Calculated properties

Formula, Symmetry, Case, Theory, Remark, Substitution energy [eV]
tetragonal Pd3Al, No. 127, "Zn substitutional on Al, substitution level 1/8", HSE06 hybrid DFT, doubtful: it includes the strain energy of another functional's geometry, 1.48
tetragonal Cd2Hg2SeTe3, No. 115, "Ga substitutional on Hg, substitution level 1/8", r²SCAN+D3(BJ)-ATM, doubtful: it includes the strain energy of another functional's geometry, 0.19
rock salt SnSe, No. 225, "Ru substitutional on Sn, substitution level 1/16", r2SCAN meta-GGA, doubtful, 2.02
BeZnI4, C2, "Te substituting for I, 1 in 24", BEEF-vdW, doubtful: it includes the strain energy of another functional's geometry, 1.73
Sc6Ge2PS3, P-1, "O substituting for S (site 1 of 2), 1 in 9", MACE-MPA-0 (machine-learned potential), -, -0.89
B2 CoAl, Pm-3m, "Cu substituting for Co, 1 in 16", MS-B86bl, doubtful: it includes the strain energy of another functional's geometry, 1.22
monoclinic In2Ga2BAs5, No. 8, "Te substitutional on As (site 2 of 5), substitution level 1/15", DFT (PBEsol), -, 0.79
monoclinic TaW2S6, No. 8, "P substitutional on S (site 1 of 6), substitution level 1/30", HSE06+D3(BJ), -, 2.07
Ca3TlN, Pm-3m, "Cd substituting for Ca, 1 in 24", DFT-LDA, doubtful: it includes the strain energy of another functional's geometry, 1.39
hexagonal ZrPd2Sb, No. 194, "Si substitutional on Sb, substitution level 1/8", DFT (PBEsol), -, -0.38
KNbO3, P4mm, "F substituting for O (next to 2 Nb), 1 in 24", SevenNet-0 (machine-learned potential), -, -0.96
monoclinic Cu2RhSe4, No. 10, "P substitutional on Se (next to 2 Cu and 2 Rh), substitution level 1/16", HSE06 hybrid DFT, -, 0.70